| crystal | symmetry | system | method | remark | result |
|---|---|---|---|---|---|
| LaZnAl | Imm2 | - | HSE12s | - | theoretical bandgap energy 0.00 eV |
| WGe₂ | I4/mmm | - | r2SCAN meta-GGA | without LO-TO splitting | maximum zone-center phonon frequency (no LO-TO splitting) 272 cm^-1 |
| SrHgSn | P6₃mc | [0001] axis strained uniaxially by +1% | HSE06 hybrid DFT | - | density of states within about 0.2 eV of the Fermi energy 0.090 states/eV per atom; strain energy 0.231 meV per atom; longitudinal stress in uniaxial tension (+) or compression (−) 0.218 GPa |
| Ti₂Co₃NiAl₆ | I4mm | - | optB86b-vdW | - | density of states within about 0.4 eV of the Fermi energy 0.644 states/eV per atom |
| WNi₃ | P6₃/mmc | - | MACE-MPA-0 (machine-learned potential) | without LO-TO splitting | maximum zone-center phonon frequency (no LO-TO splitting) 230 cm^-1 |
| GaAl₃As₄ | P3m1 | - | GGA-PBEsol | - | lowest optical-branch frequency at the BZ center (negative for an imaginary mode) 51.39 cm^-1 |
| BaGeO3 | R-3 | -0.5% biaxial strain in the (11-20) plane | HISS | - | theoretical direct band gap 6.285 eV |
| Si₃Ge₂Sn | I-4m2 | [001] axis strained uniaxially by -3.6% | GGA-PBEsol | without LO-TO splitting | maximum zone-center phonon frequency (no LO-TO splitting) 454 cm^-1 |